A surface Ru atom (bonded to H and 9 Ru; level with the adsorbate-free surface's top heavy atom) beside the adsorbed product of the step SiMe3(NMe2) → SiMe3* + NMe2* on clean Ru(0001) (adsorbed at an areal density of 0.99/nm²) was studied in RPBE ΔSCF on r2SCAN+rVV10 geometries (remark: its lab check passed, but had no case like this; the product may have lower forms), where its binding energy E_b of the ruthenium 3d5/2 level with respect to the Fermi energy after calibration to one experimental line equals 279.66 eV and its binding energy offset of the ruthenium 3d5/2 photoemission peak from the substrate's own peak equals -0.33 eV.